## harmunite (calcium ferrite), (100) slab, terminated by Ca over O, from the bulk band edges
r2SCAN+U results
E<sub>vac</sub> − E<sub>VBM</sub>: 4.52 eV

## Sn5Se4 [P21/c], (10-1) surface, ending in Se over Sn, Sn and Sn, from the bulk band edges
r2SCAN+rVV10 results
E<sub>vac</sub> − E<sub>VBM</sub>: 4.78 eV

## BaSnS<sub>3</sub> [Pnma], (112) slab, terminated by 2 S over 2 S and Sn, from the bulk band edges
r2SCAN+rVV10 results
E<sub>vac</sub> − E<sub>VBM</sub>: 5.54 eV

## CsTh2(PO4)3 [C2/c], (110) surface, ending in O (out of PO) over 2 O, Cs, P (out of PO) and O, from the bulk band edges
DFT-r2SCAN results
E<sub>vac</sub> − E<sub>VBM</sub>: 7.63 eV